First-principles data

| crystal | space group | method | formation energy per atom [eV/atom] |
|---|---|---|---|
| monoclinic TaNbAs₂Se₂ | C2/c, monoclinic | TM | -0.65 |